Relaxed structures from a DFT study of the reaction N-H* + GaMe3 → N-GaMe2* + CH4 (first ligand exchange) on α-cristobalite SiO2(101) with 4.9 NH2 per nm²

They can include metastable forms, forms that only their symmetry keeps from distorting, and reference structures, such as a clean host or a free molecule. Many lattices were held, and may come from another functional. Learned potentials proposed many of the starting structures, and made any amorphous part.

A slab (3 C, 1 Ga, 33 H, 8 N, 56 O and 32 Si atoms), relaxed in r2SCAN+rVV10 with the first 40 atoms held:
133
Lattice="12.8567 0 0 -2.0524 12.6918 0 0 0 25" pbc="T T F"
H 7.08 2.814 6
H 3.353 5.987 6
H -0.375 9.16 6
H 8.755 12.333 6
H 1.73 0.184 6.474
H 10.859 3.357 6.474
H 7.132 6.53 6.474
H 3.405 9.703 6.474
O 5.86 1.102 7.332
O 2.133 4.275 7.332
O 11.262 7.448 7.332
O 7.535 10.621 7.332
Si 6.589 2.542 7.355
Si 2.862 5.715 7.355
Si -0.866 8.888 7.355
Si 8.264 12.061 7.355
Si 2.254 0.294 7.843
O 9.266 0.518 7.774
Si 11.383 3.467 7.843
O 5.539 3.691 7.774
Si 7.656 6.64 7.843
O 1.812 6.864 7.774
Si 3.929 9.813 7.843
O 10.942 10.037 7.774
O 0 2.816 7.898
O 9.129 5.989 7.898
O 5.402 9.162 7.898
O 1.675 12.335 7.898
Si 5.232 0.017 8.345
O 2.383 1.84 8.29
Si 1.505 3.19 8.345
O 11.512 5.013 8.29
Si 10.634 6.363 8.345
O 7.785 8.186 8.29
Si 6.907 9.536 8.345
O 4.058 11.358 8.29
O 7.806 2.577 8.414
O 4.078 5.75 8.414
O 0.351 8.923 8.414
O 9.48 12.096 8.414
Si 1.652 8.068 8.848
Si 9.104 1.719 8.853
O 10.409 2.674 8.869
Si 5.377 4.892 8.853
O 6.683 5.846 8.869
O 2.956 9.021 8.868
Si 10.779 11.236 8.851
O -0.776 12.195 8.869
O 5.278 0.656 9.823
O 1.489 3.833 9.834
O 10.662 7.016 9.815
O 6.947 10.17 9.826
O 1.461 7.496 10.348
O 10.586 10.639 10.342
O 8.908 1.147 10.353
O 5.176 4.319 10.351
Si 4.688 0.404 11.298
Si 0.967 3.561 11.335
O 9.364 5.32 11.34
Si 10.075 6.769 11.289
O 5.608 8.498 11.344
Si 6.363 9.928 11.306
O 1.853 11.68 11.312
O 0.194 2.143 11.362
O 3.653 1.59 11.653
O 9.019 7.929 11.657
O 5.328 11.116 11.655
Si 5.772 4.476 11.85
O -0.075 4.712 11.821
Si 2.062 7.684 11.84
Si -1.683 10.789 11.843
Si 9.489 1.297 11.856
O 7.255 3.841 11.933
O 10.964 0.65 11.96
O 3.52 7.013 11.958
O -0.205 10.153 11.958
O 9.612 2.848 12.307
O 5.879 6.023 12.302
O 11.315 6.855 12.326
O 2.184 9.231 12.283
O -1.575 12.341 12.278
O 5.888 0.428 12.378
Si 12.487 1.022 12.386
O 2.2 3.608 12.369
Si 8.766 4.23 12.381
Si 5.038 7.406 12.398
O 7.574 9.973 12.377
Si 1.307 10.592 12.378
Si 3.492 2.722 12.806
Si -0.259 5.99 12.788
Si 8.857 9.075 12.802
Si 5.136 12.248 12.806
O 8.501 0.51 12.871
O 4.807 3.666 12.868
O 1.045 6.924 12.851
O 10.189 9.999 12.861
N 8.962 4.875 13.947
N 1.502 11.248 13.936
N -0.136 1.602 13.97
N 5.244 8.044 13.965
H 8.781 5.868 14.081
H 5.056 9.035 14.101
H 1.344 12.244 14.076
H -0.362 2.558 14.205
N 3.242 1.987 14.322
N 8.615 8.339 14.321
N 4.884 11.52 14.324
H 11.545 4.748 14.428
H 2.796 5.218 14.367
N -0.598 5.481 14.432
H 2.26 1.837 14.541
H 7.636 8.18 14.551
H 3.91 11.412 14.589
H 8.585 4.352 14.726
H 4.85 7.509 14.73
H 1.167 10.724 14.733
H 12.498 1.003 14.753
H 11.771 6.258 14.881
H 3.71 2.397 15.118
H 9.109 8.716 15.117
H 5.449 11.81 15.107
H 2.73 6.754 15.237
C 2.626 5.67 15.347
H 3.409 5.315 16.028
Ga 0.838 5.264 16.099
H 0.979 2.646 16.278
H 0.046 7.694 16.562
H 12.204 3.206 16.682
C 0.414 3.442 16.769
C 0.016 6.757 17.132
H -1.026 6.559 17.407
H 0.655 3.399 17.837
H 0.564 6.937 18.063

A slab (3 C, 1 Ga, 33 H, 8 N, 56 O and 32 Si atoms), relaxed in r2SCAN+rVV10 with the first 40 atoms held:
133
Lattice="12.8567 0 0 -2.0524 12.6918 0 0 0 25" pbc="T T F"
H 7.08 2.814 6
H 3.353 5.987 6
H -0.375 9.16 6
H 8.755 12.333 6
H 1.73 0.184 6.474
H 10.859 3.357 6.474
H 7.132 6.53 6.474
H 3.405 9.703 6.474
O 5.86 1.102 7.332
O 2.133 4.275 7.332
O 11.262 7.448 7.332
O 7.535 10.621 7.332
Si 6.589 2.542 7.355
Si 2.862 5.715 7.355
Si -0.866 8.888 7.355
Si 8.264 12.061 7.355
Si 2.254 0.294 7.843
O 9.266 0.518 7.774
Si 11.383 3.467 7.843
O 5.539 3.691 7.774
Si 7.656 6.64 7.843
O 1.812 6.864 7.774
Si 3.929 9.813 7.843
O 10.942 10.037 7.774
O 0 2.816 7.898
O 9.129 5.989 7.898
O 5.402 9.162 7.898
O 1.675 12.335 7.898
Si 5.232 0.017 8.345
O 2.383 1.84 8.29
Si 1.505 3.19 8.345
O 11.512 5.013 8.29
Si 10.634 6.363 8.345
O 7.785 8.186 8.29
Si 6.907 9.536 8.345
O 4.058 11.358 8.29
O 7.806 2.577 8.414
O 4.078 5.75 8.414
O 0.351 8.923 8.414
O 9.48 12.096 8.414
Si 1.65 8.067 8.848
Si 9.103 1.72 8.851
O 10.41 2.671 8.869
Si 5.376 4.892 8.853
O 6.682 5.846 8.868
O 2.955 9.021 8.867
Si 10.779 11.239 8.85
O -0.773 12.193 8.868
O 5.261 0.659 9.824
O 1.543 3.819 9.827
O 10.673 6.986 9.832
O 6.94 10.17 9.826
O 8.889 1.152 10.349
O 1.447 7.501 10.345
O 10.574 10.668 10.348
O 5.173 4.324 10.354
Si 4.654 0.423 11.295
O 0.133 2.191 11.332
Si 0.92 3.607 11.294
O 9.279 5.347 11.34
Si 10.064 6.763 11.306
O 5.556 8.517 11.33
Si 6.334 9.936 11.298
O 1.818 11.699 11.318
O 3.626 1.62 11.645
O -0.087 4.822 11.62
O 9.045 7.975 11.629
O 5.309 11.138 11.635
Si 9.454 1.32 11.856
Si 5.733 4.496 11.863
Si 2.009 7.679 11.851
Si -1.719 10.839 11.855
O 10.927 0.669 11.97
O 7.204 3.846 11.996
O 3.478 7.024 11.983
O -0.248 10.191 11.988
O 9.572 2.87 12.303
O 5.839 6.046 12.307
O 2.129 9.234 12.288
O -1.603 12.397 12.284
O 5.849 0.439 12.382
Si 12.447 1.074 12.371
O 2.113 3.62 12.391
Si 8.726 4.253 12.399
O 11.245 6.787 12.412
Si 4.998 7.43 12.395
O 7.529 9.959 12.386
Si 1.275 10.607 12.384
Si 3.426 2.751 12.794
Si -0.291 5.928 12.806
Si 8.838 9.091 12.793
Si 5.105 12.261 12.792
O 8.463 0.531 12.868
O 4.73 3.709 12.87
O 1.002 6.909 12.851
O 10.139 10.062 12.866
N -0.201 1.712 13.949
N 1.487 11.269 13.943
N 8.944 4.9 13.962
N 5.209 8.087 13.956
H 12.319 2.662 14.079
H 8.802 5.9 14.089
H 5.027 9.081 14.078
H 1.32 12.266 14.059
N 3.161 2.026 14.314
N -0.448 5.202 14.326
H 3.037 5.476 14.283
N 8.593 8.343 14.302
N 4.852 11.518 14.304
H -0.668 8.881 14.374
H 11.466 4.888 14.544
H 2.19 1.859 14.561
H 7.622 8.244 14.583
H 3.877 11.417 14.571
H 12.344 1.14 14.724
H 8.563 4.395 14.75
H 4.818 7.567 14.731
H 1.094 10.762 14.725
H 3.72 2.291 15.11
H 9.188 8.589 15.078
H 5.427 11.787 15.087
C 2.641 5.66 15.283
H 2.494 6.741 15.382
Ga 0.917 4.775 15.498
C -0.732 8.731 15.451
H 11.583 7.803 15.638
H 0.269 8.643 15.877
H -1.256 9.573 15.908
H 3.366 5.325 16.029
H 0.991 2.637 16.896
H 12.195 3.279 16.875
C 0.394 3.553 16.94
H 0.573 4.007 17.919

A slab (3 C, 1 Ga, 33 H, 8 N, 56 O and 32 Si atoms), relaxed in r2SCAN+rVV10 with the first 40 atoms held:
133
Lattice="12.8567 0 0 -2.0524 12.6918 0 0 0 25" pbc="T T F"
H 7.08 2.814 6
H 3.353 5.987 6
H -0.375 9.16 6
H 8.755 12.333 6
H 1.73 0.184 6.474
H 10.859 3.357 6.474
H 7.132 6.53 6.474
H 3.405 9.703 6.474
O 5.86 1.102 7.332
O 2.133 4.275 7.332
O 11.262 7.448 7.332
O 7.535 10.621 7.332
Si 6.589 2.542 7.355
Si 2.862 5.715 7.355
Si -0.866 8.888 7.355
Si 8.264 12.061 7.355
Si 2.254 0.295 7.843
O 9.267 0.518 7.774
Si 11.383 3.467 7.843
O 5.539 3.691 7.774
Si 7.656 6.64 7.843
O 1.812 6.864 7.774
Si 3.929 9.813 7.843
O 10.941 10.037 7.774
O 0 2.816 7.898
O 9.129 5.989 7.898
O 5.402 9.162 7.898
O 1.675 12.335 7.898
Si 5.232 0.017 8.345
O 2.383 1.84 8.29
Si 1.505 3.19 8.345
O 11.512 5.013 8.29
Si 10.634 6.363 8.345
O 7.785 8.186 8.29
Si 6.907 9.536 8.345
O 4.058 11.358 8.29
O 7.806 2.577 8.414
O 4.078 5.75 8.414
O 0.351 8.923 8.414
O 9.481 12.096 8.414
Si 9.102 1.72 8.848
Si 1.651 8.067 8.848
O 10.41 2.671 8.868
Si 5.378 4.893 8.852
O 6.684 5.845 8.867
O 2.954 9.021 8.866
Si 10.779 11.238 8.853
O -0.773 12.193 8.868
O 5.264 0.656 9.822
O 1.533 3.808 9.839
O 10.685 6.983 9.834
O 6.932 10.175 9.823
O 8.868 1.162 10.345
O 1.45 7.491 10.341
O 5.183 4.324 10.353
O 10.576 10.667 10.351
Si 4.675 0.415 11.3
O 0.176 2.121 11.327
Si 0.947 3.543 11.316
O 9.313 5.279 11.282
Si 10.056 6.722 11.291
O 5.541 8.498 11.292
Si 6.323 9.914 11.292
O 1.836 11.692 11.327
O 9.009 7.9 11.629
O 3.651 1.613 11.651
O -0.085 4.725 11.704
O 5.287 11.097 11.655
Si 9.461 1.283 11.843
Si 2.011 7.667 11.849
O 10.938 0.643 11.895
Si 5.726 4.504 11.866
Si -1.717 10.803 11.862
O 7.203 3.863 12.017
O 3.477 7.01 11.99
O -0.236 10.178 11.972
O 9.584 2.836 12.318
O 5.85 6.053 12.303
O 2.132 9.219 12.286
O -1.619 12.35 12.34
O 5.885 0.446 12.367
Si 12.439 1.033 12.371
O 2.126 3.571 12.421
Si 8.735 4.21 12.357
O 11.23 6.747 12.41
Si 4.998 7.433 12.39
O 7.536 9.926 12.361
Si 1.283 10.596 12.384
O 8.498 0.471 12.849
Si 3.454 2.726 12.819
Si -0.298 5.902 12.795
O 0.981 6.895 12.832
Si 8.827 9.041 12.779
O 10.149 9.98 12.848
Si 5.115 12.237 12.802
O 4.739 3.711 12.868
N 12.557 1.692 13.947
N 5.241 8.108 13.927
N 1.496 11.248 13.943
N 8.923 4.88 13.962
H 8.708 5.884 14.001
H 12.072 2.573 14.09
H 5.053 9.094 14.094
H 1.323 12.241 14.082
H 9.91 4.806 14.231
N 3.243 1.994 14.34
N -0.607 5.171 14.317
N 8.579 8.276 14.284
N 4.864 11.501 14.319
H 6.738 2.229 14.5
H 7.596 8.167 14.524
H 3.877 11.341 14.514
H 12.327 1.068 14.71
H 2.294 1.93 14.687
H 0.148 4.599 14.68
H 1.173 10.72 14.742
H 5.07 7.55 14.753
H 5.753 5.384 15.05
H 3.905 2.191 15.076
H -0.916 5.787 15.062
H 9.103 8.598 15.085
H 5.286 11.97 15.11
H 8.245 1.637 15.216
C 7.386 2.294 15.381
Ga 7.921 4.16 15.77
C 6.425 5.462 15.91
H 6.784 6.493 15.988
H 6.824 1.901 16.237
H 10.34 3.834 16.676
H 5.836 5.252 16.81
H 9.81 5.507 16.932
C 9.486 4.459 16.962
H 9.251 4.228 18.006

A slab (3 C, 1 Ga, 33 H, 8 N, 56 O and 32 Si atoms), relaxed in r2SCAN+rVV10 with the first 40 atoms held:
133
Lattice="12.8567 0 0 -2.0524 12.6918 0 0 0 25" pbc="T T F"
H 7.08 2.814 6
H 3.353 5.987 6
H -0.375 9.16 6
H 8.755 12.333 6
H 1.73 0.184 6.474
H 10.859 3.357 6.474
H 7.132 6.53 6.474
H 3.405 9.703 6.474
O 5.86 1.102 7.332
O 2.133 4.275 7.332
O 11.262 7.448 7.332
O 7.535 10.621 7.332
Si 6.589 2.542 7.355
Si 2.862 5.715 7.355
Si -0.866 8.888 7.355
Si 8.264 12.061 7.355
Si 2.254 0.295 7.843
O 9.267 0.518 7.774
Si 11.383 3.467 7.843
O 5.539 3.691 7.774
Si 7.656 6.64 7.843
O 1.812 6.864 7.774
Si 3.929 9.813 7.843
O 10.941 10.037 7.774
O 0 2.816 7.898
O 9.129 5.989 7.898
O 5.402 9.162 7.898
O 1.675 12.335 7.898
Si 5.232 0.017 8.345
O 2.383 1.84 8.29
Si 1.505 3.19 8.345
O 11.512 5.013 8.29
Si 10.634 6.363 8.345
O 7.785 8.186 8.29
Si 6.907 9.536 8.345
O 4.058 11.358 8.29
O 7.806 2.577 8.414
O 4.078 5.75 8.414
O 0.351 8.923 8.414
O 9.481 12.096 8.414
Si 9.102 1.72 8.848
Si 1.651 8.067 8.848
O 10.41 2.671 8.868
Si 5.378 4.893 8.852
O 6.684 5.845 8.867
O 2.954 9.021 8.866
Si 10.779 11.238 8.852
O -0.774 12.193 8.867
O 5.264 0.655 9.822
O 1.533 3.808 9.839
O 10.685 6.983 9.834
O 6.933 10.175 9.823
O 8.868 1.163 10.345
O 1.45 7.491 10.341
O 5.185 4.323 10.353
O 10.575 10.666 10.35
Si 4.675 0.414 11.3
O 0.177 2.119 11.325
Si 0.947 3.541 11.315
O 9.311 5.278 11.279
Si 10.056 6.721 11.29
O 5.54 8.498 11.291
Si 6.324 9.914 11.291
O 1.837 11.691 11.327
O 9.009 7.899 11.627
O 3.653 1.613 11.652
O -0.086 4.723 11.704
O 5.289 11.098 11.655
Si 9.462 1.283 11.842
Si 2.01 7.666 11.85
O 10.939 0.642 11.893
Si 5.727 4.504 11.868
Si -1.717 10.801 11.861
O 7.203 3.863 12.022
O 3.476 7.009 11.991
O -0.235 10.176 11.971
O 9.585 2.836 12.317
O 5.85 6.054 12.302
O 2.132 9.218 12.288
O -1.618 12.348 12.339
O 5.885 0.444 12.368
Si 12.44 1.031 12.37
O 2.125 3.571 12.42
Si 8.736 4.21 12.357
O 11.228 6.745 12.41
Si 4.997 7.434 12.389
O 7.536 9.924 12.36
Si 1.283 10.594 12.384
O 8.499 0.472 12.848
Si 3.454 2.726 12.82
Si -0.3 5.9 12.795
O 0.978 6.894 12.831
Si 8.828 9.04 12.778
O 10.15 9.979 12.847
Si 5.116 12.237 12.803
O 4.739 3.711 12.869
N 12.56 1.689 13.946
N 5.242 8.11 13.925
N 1.494 11.247 13.943
N 8.928 4.882 13.961
H 8.712 5.887 13.999
H 12.07 2.567 14.093
H 5.051 9.095 14.091
H 1.316 12.239 14.083
H 9.916 4.809 14.228
N 3.24 1.994 14.34
N -0.609 5.17 14.318
N 8.58 8.276 14.283
N 4.867 11.502 14.321
H 6.78 2.21 14.503
H 7.597 8.168 14.526
H 3.881 11.347 14.521
H 12.337 1.062 14.709
H 2.29 1.936 14.686
H 0.145 4.594 14.679
H 1.176 10.717 14.742
H 5.071 7.552 14.751
H 5.758 5.38 15.022
H 3.902 2.186 15.077
H -0.914 5.785 15.063
H 9.108 8.595 15.083
H 5.299 11.965 15.11
H 8.28 1.64 15.25
C 7.414 2.293 15.392
Ga 7.927 4.168 15.766
C 6.416 5.454 15.894
H 6.762 6.487 15.992
H 6.841 1.907 16.245
H 10.335 3.857 16.708
H 5.815 5.225 16.781
H 9.807 5.536 16.925
C 9.479 4.49 16.97
H 9.229 4.279 18.014

A slab (3 C, 1 Ga, 33 H, 8 N, 56 O and 32 Si atoms), relaxed in r2SCAN+rVV10 with the first 40 atoms held:
133
Lattice="12.8567 0 0 -2.0524 12.6918 0 0 0 25" pbc="T T F"
H 7.08 2.814 6
H 3.353 5.987 6
H -0.375 9.16 6
H 8.755 12.333 6
H 1.73 0.184 6.474
H 10.859 3.357 6.474
H 7.132 6.53 6.474
H 3.405 9.703 6.474
O 5.86 1.102 7.332
O 2.133 4.275 7.332
O 11.262 7.448 7.332
O 7.535 10.621 7.332
Si 6.589 2.542 7.355
Si 2.862 5.715 7.355
Si -0.866 8.888 7.355
Si 8.264 12.061 7.355
Si 2.254 0.295 7.843
O 9.267 0.518 7.774
Si 11.383 3.467 7.843
O 5.539 3.691 7.774
Si 7.656 6.64 7.843
O 1.812 6.864 7.774
Si 3.929 9.813 7.843
O 10.941 10.037 7.774
O 0 2.816 7.898
O 9.129 5.989 7.898
O 5.402 9.162 7.898
O 1.675 12.335 7.898
Si 5.232 0.017 8.345
O 2.383 1.84 8.29
Si 1.505 3.19 8.345
O 11.512 5.013 8.29
Si 10.634 6.363 8.345
O 7.785 8.186 8.29
Si 6.907 9.536 8.345
O 4.058 11.358 8.29
O 7.806 2.577 8.414
O 4.078 5.75 8.414
O 0.351 8.923 8.414
O 9.481 12.096 8.414
Si 9.103 1.723 8.841
Si 1.649 8.067 8.846
O 10.41 2.673 8.868
Si 5.378 4.893 8.851
O 6.684 5.846 8.867
O 2.956 9.017 8.866
Si 10.779 11.238 8.854
O -0.774 12.194 8.867
O 5.271 0.646 9.832
O 1.532 3.806 9.839
O 10.691 6.984 9.833
O 6.931 10.16 9.834
O 8.87 1.155 10.33
O 1.428 7.484 10.332
O 5.187 4.318 10.351
O 10.574 10.669 10.353
Si 4.672 0.355 11.304
O 0.193 2.092 11.317
Si 0.96 3.517 11.317
O 9.343 5.252 11.269
Si 10.079 6.699 11.292
O 5.58 8.433 11.281
Si 6.347 9.857 11.305
O 1.862 11.619 11.261
O 9.02 7.86 11.65
O 3.639 1.536 11.691
O -0.078 4.687 11.726
O 5.304 11.011 11.73
Si 9.473 1.266 11.821
Si 2.02 7.64 11.829
O 10.947 0.617 11.87
Si 5.741 4.464 11.863
O 3.483 6.962 11.913
O -0.217 10.175 11.947
Si -1.701 10.788 11.86
O 7.226 3.837 11.993
O 9.608 2.815 12.31
Si 8.756 4.186 12.341
O 5.859 6.008 12.33
O 2.175 9.186 12.272
O 5.874 0.384 12.393
Si 12.443 1.013 12.364
O 2.151 3.542 12.406
O 11.254 6.728 12.406
Si 4.99 7.376 12.362
O 7.554 9.879 12.381
Si 1.304 10.555 12.369
O -1.612 12.33 12.358
O 8.492 0.457 12.805
Si 3.463 2.684 12.83
Si -0.278 5.879 12.803
O 1.008 6.862 12.824
Si 8.858 9.008 12.793
O 10.175 9.95 12.842
Si 5.119 12.204 12.81
O 4.767 3.646 12.853
N 12.535 1.689 13.933
N 8.932 4.86 13.947
N 5.145 8.058 13.918
H 8.703 5.861 13.984
N 1.424 11.139 13.956
H 12.042 2.568 14.061
H 4.634 8.918 14.093
H 1.125 12.092 14.137
H 9.919 4.8 14.221
N -0.596 5.166 14.331
N 8.614 8.269 14.311
N 3.238 2.02 14.375
H 6.737 2.204 14.45
H 2.331 10.998 14.39
N 4.84 11.518 14.355
H 7.643 8.185 14.595
H 12.309 1.074 14.704
H 2.29 1.933 14.716
H 0.142 4.566 14.685
H 5.054 7.429 14.708
H 5.617 10.97 14.71
H 5.747 5.329 15.007
H 3.896 2.223 15.113
H -0.868 5.796 15.077
H 9.197 8.535 15.091
H 4.598 12.205 15.063
H 8.217 1.587 15.205
C 7.369 2.262 15.342
Ga 7.92 4.126 15.735
C 6.415 5.419 15.869
H 6.763 6.454 15.945
H 6.783 1.897 16.196
H 10.33 3.794 16.645
H 5.825 5.206 16.768
C 9.47 4.402 16.948
H 9.788 5.452 16.959
H 9.23 4.129 17.98

A slab (3 C, 1 Ga, 33 H, 8 N, 56 O and 32 Si atoms), relaxed in r2SCAN+rVV10 with the first 40 atoms held:
133
Lattice="12.8567 0 0 -2.0524 12.6918 0 0 0 25" pbc="T T F"
H 7.08 2.814 6
H 3.353 5.987 6
H -0.375 9.16 6
H 8.755 12.333 6
H 1.73 0.184 6.474
H 10.859 3.357 6.474
H 7.132 6.53 6.474
H 3.405 9.703 6.474
O 5.86 1.102 7.332
O 2.133 4.275 7.332
O 11.262 7.448 7.332
O 7.535 10.621 7.332
Si 6.589 2.542 7.355
Si 2.862 5.715 7.355
Si -0.866 8.888 7.355
Si 8.264 12.061 7.355
Si 2.254 0.294 7.843
O 9.266 0.518 7.774
Si 11.383 3.467 7.843
O 5.539 3.691 7.774
Si 7.656 6.64 7.843
O 1.812 6.864 7.774
Si 3.929 9.813 7.843
O 10.942 10.037 7.774
O 0 2.816 7.898
O 9.129 5.989 7.898
O 5.402 9.162 7.898
O 1.675 12.335 7.898
Si 5.232 0.017 8.345
O 2.383 1.84 8.29
Si 1.505 3.19 8.345
O 11.512 5.013 8.29
Si 10.634 6.363 8.345
O 7.785 8.186 8.29
Si 6.907 9.536 8.345
O 4.058 11.358 8.29
O 7.806 2.577 8.414
O 4.078 5.75 8.414
O 0.351 8.923 8.414
O 9.48 12.096 8.414
Si 5.378 4.895 8.847
Si 1.65 8.067 8.848
Si 10.776 11.237 8.849
Si 9.106 1.719 8.856
O 10.41 2.674 8.867
O 6.682 5.848 8.867
O 2.955 9.021 8.868
O -0.772 12.189 8.868
O 5.236 0.634 9.841
O 1.56 3.823 9.828
O 10.667 7.004 9.821
O 6.945 10.165 9.829
O 5.176 4.322 10.34
O 1.444 7.491 10.342
O 10.543 10.656 10.336
O 8.927 1.155 10.362
Si 4.661 0.38 11.326
O 0.239 2.089 11.278
Si 0.943 3.543 11.288
O 9.278 5.355 11.321
Si 10.05 6.776 11.289
O 5.543 8.535 11.339
Si 6.341 9.941 11.304
O 1.844 11.647 11.362
O -0.13 4.706 11.621
O 9.033 7.974 11.637
O 5.333 11.157 11.637
O 3.633 1.561 11.732
Si 5.737 4.512 11.845
Si 2.014 7.625 11.849
Si -1.717 10.81 11.832
Si 9.47 1.34 11.877
O -0.25 10.144 11.899
O 10.948 0.711 12.048
O 7.205 3.856 11.987
O 3.491 6.993 11.959
O 9.57 2.894 12.311
O 5.869 6.064 12.278
O 2.106 9.168 12.333
O -1.576 12.364 12.257
O 5.862 0.426 12.406
Si 12.493 1.057 12.377
O 2.114 3.612 12.406
Si 8.722 4.272 12.392
O 11.268 6.8 12.359
Si 5 7.428 12.39
O 7.532 9.96 12.398
Si 1.247 10.541 12.388
Si -0.314 5.88 12.723
Si 3.432 2.755 12.811
O 4.716 3.742 12.833
O 1.019 6.784 12.813
Si 8.841 9.092 12.807
Si 5.129 12.263 12.81
O 8.477 0.545 12.88
O 10.154 10.042 12.861
N -0.206 1.782 13.922
N 8.953 4.948 13.943
N 5.183 8.066 13.958
N 1.361 11.164 13.977
H 8.718 5.932 14.072
H 4.985 9.055 14.092
H 0.864 12.037 14.133
H 0.747 1.782 14.285
H -0.36 4.178 14.299
N -0.669 5.155 14.267
N 8.601 8.345 14.315
N 4.877 11.521 14.319
N 3.127 2.072 14.353
H 11.165 5.114 14.371
H 12.024 1.444 14.641
H 7.639 8.267 14.627
H 3.914 11.433 14.626
H 3.856 1.453 14.692
H 8.65 4.417 14.749
H 4.814 7.531 14.734
H 0.151 8.324 14.684
H 1.1 10.512 14.71
H 2.378 5.419 14.888
H 2.943 2.761 15.077
H 9.233 8.541 15.076
H 5.503 11.7 15.088
C -0.134 8.034 15.7
C 1.995 5.376 15.914
H -1.174 8.341 15.858
Ga 0.135 6.086 16.028
H 2.025 4.335 16.259
H 0.482 8.609 16.402
H 2.685 5.941 16.55
H 10.738 5.49 17.161
H 11.88 4.151 17.359
C 11.786 5.243 17.362
H -0.85 5.583 18.378

A slab (24 H, 8 N, 56 O and 32 Si atoms), relaxed in r2SCAN+rVV10 with the first 40 atoms held:
120
Lattice="12.8567 0 0 -2.0524 12.6918 0 0 0 25" pbc="T T F"
H 7.08 2.814 6
H 3.353 5.987 6
H -0.375 9.16 6
H 8.755 12.333 6
H 1.73 0.184 6.474
H 10.859 3.357 6.474
H 7.132 6.53 6.474
H 3.405 9.703 6.474
O 5.86 1.102 7.332
O 2.133 4.275 7.332
O 11.262 7.448 7.332
O 7.535 10.621 7.332
Si 6.589 2.542 7.355
Si 2.862 5.715 7.355
Si -0.866 8.888 7.355
Si 8.264 12.061 7.355
Si 2.254 0.294 7.843
O 9.266 0.518 7.774
Si 11.383 3.467 7.843
O 5.539 3.691 7.774
Si 7.656 6.64 7.843
O 1.812 6.864 7.774
Si 3.929 9.813 7.843
O 10.942 10.037 7.774
O 0 2.816 7.898
O 9.129 5.989 7.898
O 5.402 9.162 7.898
O 1.675 12.335 7.898
Si 5.232 0.017 8.345
O 2.383 1.84 8.29
Si 1.505 3.19 8.345
O 11.512 5.013 8.29
Si 10.634 6.363 8.345
O 7.785 8.186 8.29
Si 6.907 9.536 8.345
O 4.058 11.358 8.29
O 7.806 2.577 8.414
O 4.078 5.75 8.414
O 0.351 8.923 8.414
O 9.48 12.096 8.414
Si 9.104 1.719 8.853
O 10.409 2.673 8.868
Si 5.377 4.893 8.852
O 6.682 5.847 8.868
Si 1.649 8.066 8.852
O 2.955 9.019 8.868
Si 10.778 11.239 8.853
O -0.773 12.192 8.868
O 5.268 0.655 9.824
O 1.539 3.829 9.824
O 10.666 7.004 9.822
O 6.94 10.176 9.823
O 8.899 1.155 10.354
O 5.173 4.328 10.354
O 1.442 7.501 10.354
O 10.573 10.674 10.354
Si 4.661 0.426 11.296
O 0.157 2.178 11.327
Si 0.934 3.597 11.296
O 9.289 5.352 11.328
Si 10.064 6.774 11.296
O 5.557 8.528 11.327
Si 6.335 9.947 11.295
O 1.829 11.699 11.328
O 3.637 1.629 11.63
O -0.092 4.797 11.635
O 9.037 7.971 11.638
O 5.311 11.148 11.634
Si 9.463 1.328 11.862
Si 5.736 4.503 11.862
Si 2.006 7.675 11.861
Si -1.72 10.846 11.862
O 10.936 0.684 11.989
O 7.21 3.862 11.992
O 3.48 7.031 11.985
O -0.246 10.202 11.987
O 9.573 2.882 12.303
O 5.844 6.056 12.303
O 2.117 9.228 12.302
O -1.608 12.399 12.302
O 5.858 0.452 12.38
Si 12.458 1.09 12.391
O 2.132 3.624 12.38
Si 8.733 4.265 12.391
O 11.266 6.802 12.375
Si 5 7.438 12.389
O 7.535 9.974 12.377
Si 1.274 10.609 12.39
Si 3.437 2.751 12.789
Si -0.29 5.924 12.789
Si 8.837 9.099 12.792
Si 5.111 12.272 12.792
O 8.469 0.54 12.873
O 4.742 3.713 12.871
O 1.014 6.885 12.873
O 10.143 10.058 12.873
N -0.177 1.751 13.949
N 5.217 8.099 13.949
N 1.493 11.27 13.949
N 8.958 4.925 13.951
H -0.348 2.747 14.074
H 8.779 5.92 14.075
H 5.034 9.094 14.071
H 1.311 12.265 14.073
N 3.185 1.996 14.299
N -0.545 5.171 14.3
N 8.579 8.352 14.305
N 4.855 11.523 14.303
H 11.329 5.049 14.533
H 7.597 8.237 14.544
H 2.207 1.895 14.555
H 3.877 11.419 14.559
H 12.316 1.236 14.74
H 8.591 4.41 14.74
H 4.85 7.582 14.737
H 1.131 10.753 14.739
H 3.74 2.298 15.086
H -0.028 5.517 15.094
H 9.108 8.684 15.097
H 5.413 11.818 15.091
